Computed values

Task: estimate the r2SCAN meta-GGA result for FeTaB3 (Cmcm).
Answer: principal component of the electric field gradient at the tantalum site 10.4 ×10²¹ V/m², EFG asymmetry parameter η at the Ta site 0.88, magnitude of the Ta quadrupole coupling constant 799 MHz, highest Ta NQR frequency 157 MHz, principal component of the electric field gradient at the iron site -5.22 ×10²¹ V/m² and EFG asymmetry parameter η at the Fe site 0.54